Crystal, Symmetry, System, Functional, Remark, Work function [eV], experiment
copper zinc telluride CuZnTe2, P3m1, "(11-20)-oriented surface, 4.1 Å film", GGA-PBEsol, -, 5.28, -
AlB2-type TaB2, P6/mmm, "(10-11)-oriented surface, 12.4 Å film", v2-sregTM, -, 4.44, TaB2 (P6/mmm): work function = 4.09 eV (298 K)
Ta-Mo compound Ta6Mo, -, "(10-11) film, about 8 Å thick ({653} on the underlying cubic axes), with Nb for the outermost Ta", HSE, -, 3.86, -
copper selenide CuSe2, P6_3/mmc, "(10-10)-oriented surface, 9.8 Å film", HSE, -, 5.40, -
magnesium lanthanum iridium germanide MgLaIr2Ge2, P-3m1, "(10-10)-oriented surface, 15.0 Å film", GGA-PBEsol, -, 4.60, -
Ir-Cu compound Ir3Cu2, R-3m, "(0001)-oriented surface, 10.7 Å film", GGA-PBEsol, -, 5.79, -
Ti-Co compound TiCo5, Cmmm, "(100)-oriented surface, 5.2 Å film", optB88-vdW, doubtful, 4.22, -
Co-Cu-Al compound CoCu3Al, I4mm, "(110)-oriented surface, 7.5 Å film", LDA, -, 4.83, -